{"compound": "Ga2SiTe", "space_group": "P3m1", "system": "+2% (0001) biaxial strain", "method": "DFT (LDA)", "lowest optical phonon at the zone centre (negative if imaginary) [cm⁻¹]": 43.20}
{"compound": "RbYCr2O6", "space_group": "P4/mmm", "system": "AFM stacking of FM (110) layers", "method": "DFT-PBE", "volume [Å³/atom]": 11.2}
{"compound": "TiSi5N8", "space_group": "I-4", "method": "PET-MAD-S 1.6+D3(BJ) (machine-learned potential)", "volume [Å³/atom]": 10.0}
{"compound": "CsCl-type CaHg", "space_group": "Pm-3m", "method": "MACE-MPA-0 (machine-learned potential)", "volume [Å³/atom]": 27.5}